Simulation summary

According to PBEsol, Y$_{4}$ZrRuRhN (30$\bar{1}$) (C2, monoclinic) has an E$_{surf}$ of 1.42 J/m^2.
According to r²SCAN+rVV10, NaLa$_{2}$BiTeSe (01$\bar{1}$3) (P$\bar{3}$m1, trigonal) has an E$_{surf}$ of 0.59 J/m^2.
At the r2SCAN level, Ga$_{3}$O$_{3}$N (10$\bar{1}$1) (P6$_{3}$/m, hexagonal) shows an E$_{surf}$ of 1.30 J/m^2.
According to r²SCAN+rVV10, InAl$_{4}$N$_{5}$ (010) (Cmc2$_{1}$, orthorhombic) has an E$_{surf}$ of 2.34 J/m^2.
At the r2SCAN level, the (001) surface of cotunnite-type ZrO2 (Pnma) shows an E$_{surf}$ of 1.16 J/m^2. As measured, ZrO2 (monoclinic, P21/c) has a mean surface energy of 2.9 J/m² (surface enthalpy, hydrated surface, averaged over facets, calorimetry on nanoparticles).
According to r2SCAN, NdLuSc$_{2}$O$_{6}$ (100) (Pmc2$_{1}$, orthorhombic) has an E$_{surf}$ of 1.34 J/m^2.
According to r2SCAN, TlAuGeTe$_{3}$ (132) (Cmcm, orthorhombic) (remark: perhaps lowered by a distortion) has an E$_{surf}$ of 0.19 J/m^2.
At the r2SCAN level, Hf$_{2}$GeO$_{6}$ (110) (P4$_{2}$/mnm, tetragonal) shows an E$_{surf}$ of 1.09 J/m^2.
According to r2SCAN, LiMn$_{9}$Ge$_{8}$Te$_{18}$ (010) (Cmmm, orthorhombic) has an E$_{surf}$ of 0.04 J/m^2.
According to r²SCAN+rVV10, Tb$_{2}$OBr$_{3}$ (20$\bar{1}$) (C2/m, monoclinic) has an E$_{surf}$ of 0.13 J/m^2.
According to r2SCAN, NiAlSi (112) (P4/nmm, tetragonal) (without spin polarization) has an E$_{surf}$ of 1.71 J/m^2.
At the r2SCAN level, Mo$_{5}$IrB$_{4}$ (211) (P4/m, tetragonal) shows an E$_{surf}$ of 2.64 J/m^2.